Simulation summary

| compound | symmetry | case | theory | remark | result |
|---|---|---|---|---|---|
| Ga₄As₃N | P4̄3m, No. 215 | neutral gallium vacancy, Ga-rich | DFT (r2SCAN) | - | E_f 2.69 eV |
| Be2SeS | I-42d | Be vacancy, in the growth that favours it most | r²SCAN with HSE06 band edges | further charges may be stable | formation energy with the Fermi level at midgap 1.30 eV |
| Cd₄BeSe₅ | I4̄, No. 82 | aluminum-on-beryllium substitution | r²SCAN+rVV10 with HSE06 band edges | - | transition level ε(0/+) measured from the VBM 1.95 eV; transition level ε(0/+) measured down from the CBM 0.02 eV |
| Mg3Nb2O8 | Cmce | Nb on Mg's site, site 4a at 0 0 0 | hybrid DFT (HSE06) | - | transition level ε(-/0) measured from the VBM 5.08 eV; transition level ε(-/0) measured down from the CBM 1.03 eV; transition level ε(2-/-) measured from the VBM 5.26 eV; transition level ε(2-/-) measured down from the CBM 0.85 eV; transition level ε(3-/2-) measured from the VBM 5.72 eV; transition level ε(3-/2-) measured down from the CBM 0.39 eV |